the (100) tetragonal YNiZnSi2 surface in No. 119 (slab thickness = 7.8 Å) was studied in LDA, where its calculated band gap equals 0.00 eV.